{"formula": "tetragonal strontium molybdate", "case": "H on the O site (HO), 6.25% H", "xc": "HSE06", "remark": "doubtful: differences from other cells or methods may come from unequal k-meshes, smearings or other settings", "maximum spin magnetic moment on a single atom [Bohr magnetons]": 0.463}
{"formula": "GdFeO3-type YTiO₃", "case": "W on the Ti site (WTi), 1 in 8", "xc": "HSE06", "remark": "doubtful: differences from other cells or methods may come from unequal k-meshes, smearings or other settings", "maximum spin magnetic moment on a single atom [Bohr magnetons]": 2.144}
{"formula": "(110)-oriented MoGeO₄ surface", "sg": "I4₁md", "case": "6.8 Å film", "xc": "LDA", "maximum spin magnetic moment on a single atom [Bohr magnetons]": 0.000}
{"formula": "VNbO₄", "sg": "Cm", "xc": "HISS", "maximum spin magnetic moment on a single atom [Bohr magnetons]": 1.545}